Calculated properties

When the reaction Zr(NMe2)2* + F* + HNMe2(g) → Zr(NMe2)3* + HF(g) at a top Zr atom (originally bonded to 6 F; already out on the surface, 6.4 Å from its lattice site) on fluorinated m-ZrO2(-111) with 18.0 F/nm² (1.33 nm² supercell with the surface rebuilt) is calculated with rev-vdW-DF2//r2SCAN+rVV10 (remark: not checked against measurements; includes a rearrangement of the surface; the last uptake includes an O atom's return to its site; the surface has many rebuilt forms, and lower ones may exist; the surface is metastable, as it has a lower form), the reaction energy of the ligand's uptake is 1.28 eV.